Computed values

[r2SCAN+rVV10] Sn2InBr5 in I4/mcm, tetragonal: formation energy from the elements = -0.8 eV/atom
[r²SCAN] Sc2Ba2O5 in Pnma, orthorhombic: root mean square displacement (RMSD) of Ba along the crystallographic a axis at 298 K = 0.089 Å, rms displacement of Ba along the b axis at 298 K = 0.076 Å, u_rms of Ba along c at 298 K = 0.085 Å, root mean square displacement (RMSD) of Sc along the crystallographic a axis at 298 K = 0.071 Å, rms displacement of Sc along the b axis at 298 K = 0.082 Å, u_rms of Sc along c at 298 K = 0.072 Å